First-principles data

formula & space group & case & theory & remark & result & measured \\
\hline
SnMgPb3S5 & No. 107 & using the Pb3CdSnS5 cell parameters & GGA-PBEsol & - & directionally averaged hole effective mass (harmonic mean) 0.201 m0 & - \\
zinc blende SiSn & - & - & GGA-PBE & - & directionally averaged hole effective mass (harmonic mean) 0.061 m0 & - \\
Ti3ZrO8 & No. 1 & biaxial ε∥ = -0.5%, (001) plane & GGA-PBE & doubtful & directionally averaged hole effective mass (harmonic mean) 2.857 m0 & - \\
Sn4ZnCuO10 & No. 38 & - & revTPSS & - & directionally averaged hole effective mass (harmonic mean) 3.497 m0; highest spin magnetic moment among all atomic sites 0.641 μ_B & - \\
BAl7N8 & No. 156 & - & GGA-PBEsol & - & directionally averaged hole effective mass (harmonic mean) 0.940 m0 & - \\
CdBaF4 & No. 123 & - & PBE+SOC & doubtful & directionally averaged hole effective mass (harmonic mean) 3.165 m0 & - \\
zinc-blende AlAs & F-43m & +1.6% biaxial strain in the (110) plane & GGA-PBE & - & directionally averaged hole effective mass (harmonic mean) 0.212 m0; strain energy Es 5.237 meV/atom; average in-plane stress (tensile positive) 2.209 GPa & - \\
wurtzite GaP & - & biaxial ε∥ = +1.6%, (10-10) plane & GLLB-SC & - & directionally averaged hole effective mass (harmonic mean) 0.269 m0 & unstrained GaP (sphalerite, F-43m): hole mass 0.67 m_e \\
NbYO4 & No. 115 & external pressure of 10 GPa & r²SCAN & - & directionally averaged hole effective mass (harmonic mean) 1.350 m0 & - \\
BiNaS2 & No. 166 & - & revPBE & doubtful & directionally averaged hole effective mass (harmonic mean) 0.932 m0 & - \\
In2Sc5YN8 & No. 160 & +4.5% axial strain along [11-20] at fixed cross-section & GGA-PBE & - & directionally averaged hole effective mass (harmonic mean) 0.586 m0; strain energy Es 25.59 meV/atom; stress along the uniaxial loading direction (positive for tension) 14.14 GPa & - \\
KTlAl2F8 & Cmmm & - & revPBE & - & directionally averaged hole effective mass (harmonic mean) 1.512 m0 & - \\
TiZrSr3O7 & No. 107 & - & GGA-PBEsol & - & directionally averaged hole effective mass (harmonic mean) 1.401 m0 & - \\
ZnSnSSe & No. 160 & - & GGA-PBEsol & - & directionally averaged hole effective mass (harmonic mean) 0.523 m0 & - \\
ZnCd4Te5 & No. 8 & biaxial ε∥ = -1%, (001) plane & GGA-PBEsol & - & directionally averaged hole effective mass (harmonic mean) 0.150 m0; strain energy Es 1.284 meV/atom; average in-plane stress (tensile positive) -0.581 GPa & - \\
GaPSe4 & No. 82 & -3.6% biaxial strain in (001), no Poisson relaxation & GGA-PBE & - & directionally averaged hole effective mass (harmonic mean) 0.606 m0; strain energy Es 8.417 meV/atom; average in-plane stress (tensile positive) -1.406 GPa & - \\